Formula	Space group	Theory	Result
GaHfCu2	P6_3/mmc	r2SCAN meta-GGA	r.m.s. velocity on the Fermi surface 4.91 10⁵ m/s; ωp (E ∥ a) 4.12 eV; b-axis plasma frequency 4.12 eV; plasma energy along the c direction 3.77 eV
Ca48Ge7MoO64	Fm-3m	r2SCAN meta-GGA	ρ_calc 3.54 g/cc; energy relative to competing phases 66 meV/atom; crystal binding energy relative to isolated atoms 5.58 eV atom⁻¹
HfSc5N6	C2/m	r2SCAN meta-GGA	ρ_calc 5.93 g/cc; energy relative to competing phases -9 meV/atom; crystal binding energy relative to isolated atoms 6.80 eV atom⁻¹; DOS at the Fermi level 0.12 per eV per atom
Co4Fe3Si	I-4m2	r2SCAN meta-GGA	atomic volume 11.2 Å³ per atom